How well do first-principles methods describe Ce3CuSiS7 (P63)?

Density
- calculated, r²SCAN: 4.61 g/cm³
- lab: 4.673 g/cm³ (hexagonal, X-ray density from lattice parameters)
- lab: 4.69 g/cm³ (hexagonal, single crystal, X-ray density from lattice parameters)